Computed values

r2SCAN meta-GGA gives a Zn atom (bonded to 4 O; 3.71 Å from the defect) at an O vacancy with one H 3.4 Å away (charge -1; as H on metal; the missing O was bonded to 1 Ga and 2 Zn; the metals nearest to the vacant site are Zn at 1.6 Å, Zn at 1.7 Å, Zn at 2.1 Å, Zn at 2.2 Å and Zn at 3.3 Å) in amorphous 1:1:4 indium-gallium-zinc oxide (remark: such values missed their lab check; a learned potential made the glass; it may ionize in a larger cell; metals trap two of the electrons, and in HSE06 such forms are almost never as stable as charge +1; includes a lasting rearrangement of the glass) a ⁶⁷Zn quadrupolar coupling constant C_Q of -22.5 MHz and an electric field gradient asymmetry parameter of 0.82.

r2SCAN meta-GGA predicts that a Zn atom (bonded to 4 O at 1.90 to 2.10 Å) in amorphous 1:3:6 indium-gallium-zinc oxide (defect-free, quenched sample 8) (remark: such values missed their lab check; a learned potential made the glass) has a ⁶⁷Zn quadrupolar coupling constant C_Q of -19.9 MHz and an electric field gradient asymmetry parameter of 0.67.

LAK on r²SCAN geometries predicts that a Zn atom (neighbours O at 1.91, 1.96, 1.98, 2.10 and 2.27 Å; nearest metal Zn at 2.83 Å; 2.67 Å from the defect) at interstitial H (charge +1; as a hydroxyl; nearest metals In at 2.6 Å, In at 2.6 Å, Zn at 2.7 Å, Zn at 2.7 Å and In at 3.0 Å) in amorphous 5:1:6 indium-gallium-zinc oxide (remark: such values missed their lab check; a learned potential made the glass) has a ⁶⁷Zn quadrupolar coupling constant C_Q of 16.6 MHz and an electric field gradient asymmetry parameter of 0.35.

HSE06 on r²SCAN geometries gives a Zn atom (bonded to 4 O at 1.95 to 2.01 Å) in In-Zn-O in the amorphous phase (In:Zn at. ratio 1:5) (defect-free, quenched sample 3) (remark: such values missed their lab check; a learned potential made the glass) a ⁶⁷Zn quadrupolar coupling constant C_Q of 20.1 MHz.

HSE06 on r²SCAN geometries gives a Zn atom (bonded to 4 O; 3.99 Å from the defect) (the higher in coupling of 2 such) at interstitial H (charge -1; as H on metal; nearest metals Ga at 1.6 Å, In at 2.2 Å, Zn at 2.6 Å, Zn at 2.7 Å and Ga at 3.6 Å) in amorphous 1:1:2 indium-gallium-zinc oxide (remark: such values missed their lab check; a learned potential made the glass; usually not the lowest form at this charge; includes a lasting rearrangement of the glass; the sign means little, as η is near 1) a ⁶⁷Zn quadrupolar coupling constant C_Q of -16.2 MHz.

HSE06 on r²SCAN geometries gives a Zn atom (bonded to 4 O at 1.95 to 2.05 Å) in amorphous Ga-Zn oxide (Ga:Zn = 1:5) (defect-free, quenched sample 6) (remark: such values missed their lab check; a learned potential made the glass) a ⁶⁷Zn quadrupolar coupling constant C_Q of -19.2 MHz.

r2SCAN meta-GGA predicts that a Zn atom (neighbours O at 1.84, 1.93, 1.94 and 2.10 Å; nearest metal Ga at 2.89 Å; 2.39 Å from the defect) at an O vacancy (charge +2; the missing O was bonded to 1 In, 1 Ga and 1 Zn; nearest metals In at 2.1 Å, Ga at 2.1 Å, Zn at 2.4 Å, In at 3.2 Å and Ga at 3.3 Å) in amorphous 3:1:1 indium-gallium-zinc oxide (remark: such values missed their lab check; a learned potential made the glass; the sign means little, as η is near 1) has a ⁶⁷Zn quadrupolar coupling constant C_Q of 29.3 MHz and an electric field gradient asymmetry parameter of 0.97.

r2SCAN meta-GGA gives a Zn atom (bonded to 5 O; 3.18 Å from the defect) at interstitial H (charge -1; as H on metal; nearest metals Zn at 1.7 Å, In at 1.9 Å, In at 3.1 Å, Zn at 3.2 Å and In at 3.2 Å) in amorphous 4:1:1 indium-gallium-zinc oxide (remark: such values missed their lab check; a learned potential made the glass; usually not the lowest form at this charge) a ⁶⁷Zn quadrupolar coupling constant C_Q of 11.4 MHz and an electric field gradient asymmetry parameter of 0.37.